First-principles data

We ran RPBE on diffusion of the substitutional Cu–Ru-vacancy pair along the Σ3 (111)[1-10] STGB of CsCl-type RuAl (remark: not checked against measurements) and found that its migration energy barrier in the [1-10] direction is 2.45 eV, its migration energy barrier in the [11-2] direction is 2.45 eV, its lowest-direction migration energy relative to bulk is 0.34 eV and its migration barrier in the easiest direction minus the bulk's, plus the segregation energy is -0.47 eV.
When Ga2 O3 (space group R-3c) (corundum-type structure, in tension along [10-10], other stresses relaxed) is calculated with r²SCAN, the volume change at 1% tensile strain is 0.4 %, the volume change at 2.5% tensile strain is 1.0 %, the volume change at 5% tensile strain is 2.0 %, the volume change at 7.5% tensile strain is 3.0 %, the volume change at 8.8% tensile strain is 3.6 % and the volume change at 10% tensile strain is 4.2 %.
We ran r²SCAN on an added Cl atom (bonded to 6 Ti at 2.33 to 2.49 Å; 0.9 Å into the electrode from the electrode's outer plane that the polarization points towards) at Cl on N's site (0.9 Å into the electrode from the electrode's outer plane that the polarization points towards) in a stack of orthorhombic Hf0.5Zr0.5O2 thin film between (111)-oriented TiN electrodes, with 5.6 additional oxygen atoms per square nanometer (remark: one small model of the interface; the oxide has a head-to-head domain wall) and found that its ground-state Bader charge of Cl is -0.91 e.
We ran HSE06 on F on N's site with added H near the interface of Si3N4 on the polar faces of GaN (3.2 Å into the GaN from interface 1, the Ga face, (0001), of GaN against Si3N4) (remark: one site in one model; its depth differs with its charge; not checked against measurements) and found that its H dissociation energy to an interstitial site 4.9 Å into GaN, EF at EV of GaN (positive if bound) is -1.11 eV.
We ran HSE06 on Sc on Hf's site next to W on Hf's site in monoclinic HfO2 (space group P21/c) (charge -1, spin 1, about C1 symmetry, nucleus: Hf with 7 O at 2.05 to 2.25 Å, 3.41 Å from the atom with the most spin) (remark: hardly checked against measurements for such a metal; the isotropic part lacks core polarization) and found that its ¹⁷⁷Hf Fermi contact hyperfine interaction is 8.34 MHz and its axial part (A∥ − A_iso)/2 of the ¹⁷⁷Hf hyperfine tensor is 0.25 MHz.
We ran RPBE at r2SCAN's lattice on O on F's site next to O on F's site in CaF2 (space group Fm-3m) (charge 0, D2h symmetry, local vibrational mode: the 2nd highest of 3) and found that its harmonic frequency is 507 1/cm.
When the band of the Zn-O stretch of O bonded to Ga and Zn (mixed with the Ga-O stretch of O bonded to Ga and Zn; one mode per cell) at the reacting site after the step O-H* + O-ZnEt* → (O)2Zn* + C2H6 (earlier: ZnEt2 binds at O-H and loses Et as C2H6) on amorphous InGaZnO4 with a surface OH density of 6.9 nm⁻² (1.2 nm² cell) is calculated with PBEsol (remark: such values missed their lab check in r2SCAN+rVV10; one small patch, and a learned potential made the glass; the product may have lower forms), the harmonic vibrational frequency is 636 1/cm.
When Mn_Hf in hafnon (HfSiO4) (charge -1, spin 2, about C2v symmetry, nucleus: O with 1 Si at 1.64 Å, 1 Mn at 1.97 Å and 1 Hf at 2.28 Å, 1.97 Å from the atom with the most spin, mean of 2 alike) is calculated with r2SCAN on HSE06 geometries (remark: the sign means little, as η is near 1), the ¹⁷O quadrupolar coupling constant CQ is -4.41 MHz.
When the reaction SiBr3CH3* → SiBr3* + CH3* on Mo/Si-terminated tetragonal MoSi2(110) is calculated with harmonic transition-state theory on r2SCAN+rVV10//rev-vdW-DF2 (remark: the same calculation in rev-vdW-DF2 missed its lab check on barriers), the log10 kf(200 °C) in s⁻¹ is -5.6, the log10 kf(300 °C) in s⁻¹ is -2.3, the log10 kf(400 °C) in s⁻¹ is 0.1, the log10 of the reverse rate coefficient in s⁻¹ per surface site at 300 °C, for unit coverages of the reacting species is 2.2 and the log10 of the reaction probability per gas-surface collision at 300 °C is -0.8.
We ran r2SCAN+rVV10//rev-vdW-DF2 on HI* + Cl* → HCl* + I* on Rh(111) predosed to 6.0 Cl per nm² (1.01 nm² cell) (remark: not checked against measurements; the slab's lower magnetic state isn't used) and found that its ΔrE for separately adsorbed species is -0.65 eV.
When the reaction ZnEt2 → ZnEt* + Et* (dissociative adsorption) on bare (110) face of rutile TiO2 (1.15 nm² cell) is calculated with RPBE//r2SCAN+rVV10 (remark: not checked against measurements; sensitive to the slab's thickness), the adsorption energy prior to reaction, negative for binding is 0.53 eV and the E(product) − E(separated reactants) is 0.35 eV.
We ran HISS on interstitial O2 in amorphous In-Zn-O (In:Zn = 1:2) (Fermi level at the conduction band minimum, against O2 gas) (remark: a learned potential made the glass; not checked against measurements, and a related check on crystals missed; without dispersion) and found that its σ(E_f) across void-adjacent sites for q = 0 is 0.63 eV.
When Si3H8(ads) → SiH3SiHSiH3(ads) + H(ads) on Si-terminated NiSi2(111), CH2CHCH2-precovered at 5.2 nm⁻² (1.15 nm² cell) is calculated with r2SCAN+rVV10//rev-vdW-DF2 (remark: the same calculation in rev-vdW-DF2 missed its lab check on clean surfaces' barriers; the surface itself rearranges; the layer has a lower arrangement that the search missed; the layer rearranges into a lower form than its reference; the search may have missed a lower arrangement of the layer; the barrier may be too low, as DFT didn't follow the whole path), the ETS − EIS, with the adsorbed reactant as initial state is 1.28 eV and the Ea of the reverse step, with the products adsorbed apart as the reference is 1.22 eV.
We ran LAK on r2SCAN geometries on a Ga atom (with a share of the trapped electrons; neighbours O at 1.87, 1.91 and 1.96 Å; nearest metal Zn at 2.48 Å; 4.16 Å from the defect) at interstitial H (charge -1; as a hydroxyl; nearest metals Zn at 2.4 Å, Zn at 2.5 Å, Zn at 2.5 Å, Zn at 2.6 Å and Ga at 2.8 Å) in amorphous Ga-Zn oxide (Ga:Zn = 1:5) (remark: such values missed their lab check; a learned potential made the glass; metals trap two of the electrons, and in HSE06 such forms are almost never as stable as charge +1; includes a lasting rearrangement of the glass) and found that its NQCC C_Q for Ga-71 is 21.5 MHz and its quadrupolar asymmetry is 0.76.
We ran ωB97M-V/C-PCM//B3LYP-D4 on OH⁻ attack on Si(OH)3-F in water leading to Si–F cleavage (no further explicit waters, etchant at 1 mol/L, associative path) (remark: this method missed its lab check; with so few waters the barrier may be far off) and found that its Gibbs free energy barrier at 25 °C (largest rise from the reactants or any preceding minimum) is 52.6 kJ mol⁻¹ and its log10 of the reaction rate per bond in 1/s from the Eyring equation at 25 °C with 1 M etchant is 3.6.
When an H atom (of a hydroxyl; nearest O at 0.973 and 2.02 Å; its O has Ga at 1.83 Å (which has 4 O), In at 2.19 Å (6 O)) at interstitial H (charge -1; as a hydroxyl; nearest metals Ga at 2.3 Å, In at 2.6 Å, In at 2.8 Å, In at 2.8 Å and Ga at 3.0 Å) in In-Ga-Zn oxide (amorphous, 3:1:2 metal atomic ratio) is calculated with r²SCAN (remark: such values missed their lab check, which had only other elements; a learned potential made the glass; it may ionize in a larger cell; metals trap two of the electrons, and in HSE06 such forms are almost never as stable as charge +1), the C_Q(²H) is 0.263 MHz and the quadrupolar asymmetry is 0.06.
We ran r²SCAN on vacancy-mediated migration of K in Ni2 Si1 (space group Pnma) (on Ni's site, paired with a vacancy of Ni, axes b < a < c) and found that its q_Bader(K) at the transition state is 0.51 e, its local magnetic moment on K in the transition state is 0 μB, its relaxation volume at the saddle point is 17.5 Å^3, its shortest K-Ni interatomic distance at the saddle point is 2.47 angstrom and its shortest K-Si interatomic distance at the saddle point is 2.63 angstrom.
We ran PW6B95-D3(BJ)//ωB97X-D3(BJ) on the reaction of Ta(CH3O)Cl4 with CH3OH to form Ta(CH3O)2Cl3 and HCl in the gas phase (remark: the same calculation in ωB97M-V missed its lab check on transition metals' reaction enthalpies) and found that its ΔrH(298 K) is -24.6 kJ mol⁻¹.
We ran r2SCAN on r2SCAN+rVV10 geometries on one Ar atom in La2Si2O7 in the amorphous state (at one cell's bottleneck, in a ring of 3 La, 2 Si and 5 O atoms, centred 1.73 Å from the nearest atom of the undisturbed glass, closest contact Ar to La 2.68 Å) (remark: not checked against measurements; a learned potential made the glass; bonds of the glass change; one of the path's saddles is unconfirmed, so the barrier may be too low) and found that its percolation barrier for permeation through the glass, measured from the free gas is 2.89 eV and its activation energy for diffusion, from the most stable site to the top of the easiest path through the glass is 1.95 eV.
When polar orthorhombic (Pca21) ZrO2 with Zn on 3.12% of the cation sites and compensating vacancies on 1.56% of the O sites (clamped to the polar phase's (111) plane at +2% biaxial strain, in its own lowest orientation, one quasi-random Zr31ZnO63 cell) is calculated with HSE06 on r2SCAN+rVV10 geometries (remark: not checked against measurements), the HOMO energy relative to the polar Pca2_1 film, anion-aligned is 0.00 eV and the CBM relative to the polar Pca21 film's CBM, anion-aligned is 0.00 eV.
We ran r2SCAN+rVV10 on one O2 molecule on free-standing monolayer 1H-MoS2 with one Mo vacancy (in its physisorption well) (remark: the molecule can also react with the sheet) and found that its centre-of-mass distance to the sheet's mid-plane is 4.62 angstrom, its lateral center-of-mass offset from the defect center is 0.62 angstrom, its tilt of the molecule's axis away from the membrane normal is 90 °, its net molecular charge (Bader) is -0.01 e, its minimum molecule–sheet distance d(O_mol–S_sheet) is 3.47 angstrom and its O-O bond distance in the molecule is 1.223 angstrom.
We ran PBE0-D3(BJ) on r2SCAN+rVV10 geometries on one Ar atom in Y2O3 in the amorphous state (at one cell's lowest site, centred 1.41 Å from the nearest atom of the undisturbed glass, closest contact Ar to Y 2.78 Å) (remark: not checked against measurements; a learned potential made the glass; bonds of the glass change) and found that its energy of solution from the gas phase (negative if energetically favourable) is 1.17 eV.
We ran HSE06 ΔSCF on r2SCAN geometries on an O atom (of a hydroxyl; neighbours Ga at 1.87 Å (which has 4 O), Zn at 2.08 Å (4 O), Zn at 2.20 Å (4 O); H at 0.974 Å; 0.97 Å from the defect) at interstitial H (charge +1; as a hydroxyl; nearest metals Zn at 2.5 Å, Ga at 2.5 Å, Zn at 2.6 Å, Zn at 2.9 Å and Zn at 3.1 Å) in gallium zinc oxide (amorphous, 1 Ga per 2 Zn) (remark: a learned potential made the glass; without the cell's charged background, about 0.2 eV higher per unit of positive charge) and found that its XPS chemical shift ΔEb of the O 1s level relative to its mean in the defect-free film is 1.84 eV.
When InSb (F-43m) at a substitutional Sc doping level of 4.5×10²⁰ cm⁻³ (In-site dopant fraction x = 3.12%) (periodic array of neutral dopants, at the undoped r2SCAN+rVV10 lattice) is calculated with r²SCAN (remark: not checked against measurements), the mean linear eigenstrain of the cell is 0.034 %, the dopant lattice expansion coefficient β = (Δa/a)/N is 0.76 Å^3 and the calculated lattice-strain contribution to the doping-induced band gap change is -0.006 eV.
We ran PBEsol on HSE06 geometries on the Te_Si–Au_Si complex in Si (charge 0, spin 1/2, about Cs symmetry, nucleus: Si with 4 Si at 2.36 to 2.37 Å, 5.9 Å from the atom with the most spin, mean of 2 alike) and found that its local spin population from Voronoi analysis is 0.033 electrons.
We ran transition-state theory with Eckart tunneling on r2SCAN-D4//ωB97X-D3(BJ) on the gas-phase reaction CoCp2 + Si(NH2)4 → Co(NH2)Cp + Si(NH2)3(cyclo[CHCHCHCHCH]) (second reactant: a molecular model of an amino group; surface modeled: silicon nitride) (remark: not checked against measurements; another of the model's groups binds in the highest saddle, which may lie too low; needs a change of spin, so may be far slower; a path in another spin may be far faster) and found that its log₁₀(k∞/cm³ molecule⁻¹ s⁻¹) at 100 °C for the quartet pathway is -37.7, its log₁₀(k∞/cm³ molecule⁻¹ s⁻¹) at 200 °C for the quartet pathway is -32.9, its log₁₀(k∞/cm³ molecule⁻¹ s⁻¹) at 300 °C for the quartet pathway is -29.8 and its log₁₀(k∞/cm³ molecule⁻¹ s⁻¹) at 400 °C for the quartet pathway is -27.6.
When a single Ti adatom at an A step (with a square microfacet) of Pt(111) is calculated with transition-state theory on r2SCAN+rVV10 with PBEsol's prefactor (remark: this method missed its lab check on barriers; the program warned about an electronic state; the slab's magnetism may be an artefact), the jump rate per path over the step edge to the lower terrace at 25 °C is 0.0093 s⁻¹, the jump rate per path over the step edge to the lower terrace at 100 °C is 7.8 s⁻¹, the jump rate per path over the step edge to the lower terrace at 250 °C is 17000 s⁻¹ and the jump rate per path over the step edge to the lower terrace at 400 °C is 1.2e+06 s⁻¹.
When de-tert-butylation of V(tBu)Cl3 to VCl3 in the gas phase, with release of tBu is calculated with r2SCAN-D4//ωB97X-D3(BJ) (remark: not checked against measurements), the energy required to break the bond at T = 0 K is 1.73 eV.
When a C atom (bonded to N and 3 C; one of 2 alike) of intact adsorbed Mo(NtBu)2(NMe2)2 on bare Cu(111) (coverage 0.67 per nm²) is calculated with r2SCAN ΔSCF on r2SCAN+rVV10 geometries (remark: not checked against measurements), the core-level C 1s binding-energy shift (relative to C bonded to N and 3 C in gaseous Mo(NtBu)2(NMe2)2, after adding the adsorbate-free surface's work function) is 0.10 eV, the initial-state part of the C 1s shift (relative to C bonded to N and 3 C in gaseous Mo(NtBu)2(NMe2)2, after adding the adsorbate-free surface's work function) is 1.69 eV and the final-state (screening) part of the C 1s shift (relative to C bonded to N and 3 C in gaseous Mo(NtBu)2(NMe2)2, after adding the adsorbate-free surface's work function) is -1.59 eV.
When the etch step (*O)2SiF2 + HF(g) → (*O)SiF3 + *OH (HF breaking the Si-O back bond, with a neighbouring group of the surface as the proton's relay) on a-SiO2 with 4.1 OH/nm² (at a site where one Si atom starts bonded to F at 1.58, F at 1.58, O at 1.59, O at 1.61 Å, 1.45 nm² cell) is calculated with HSE06-D3(BJ)//r2SCAN+rVV10 (remark: not checked against measurements; one patch of a glass that a learned potential made; one site of one small amorphous model; the surface is metastable, as it has a lower form), the energy of the product relative to the separated reactants is -0.30 eV and the reaction energy ΔE = E(product) − E(separated reactants), most favorable site found is -0.51 eV.
When an O atom (in CH3O3S, which has no bond to the surface; bonded to S; accepting an H bond from N; one of 3 alike) of reacted MeSO3H (split into CH3O3S (with no bond to the surface) and H (on N)) on (111)-oriented TiN with one NH on every N site of the next growth layer (coverage 1.08 per nm²) is calculated with r2SCAN ΔSCF on r2SCAN+rVV10 geometries (remark: not checked against measurements; an idealized termination; other products may be lower; the hole is probably overscreened in this small cell), the core-level O 1s binding-energy shift (relative to O bonded to S in gaseous MeSO3H, after adding the adsorbate-free surface's work function) is -4.56 eV and the final-state (screening) part of the O 1s shift (relative to O bonded to S in gaseous MeSO3H, after adding the adsorbate-free surface's work function) is -1.84 eV.
We ran r2SCAN+rVV10 on SiH2I2 adsorbed on bare Ta(110) (coverage 0.81 per nm², reacted: split into SiH (on Ta), H (on Ta) and 2 × I (on Ta), 1 Si-H and 2 I-Si bonds opened) and found that its non-local van der Waals contribution to the adsorption energy is -0.70 eV.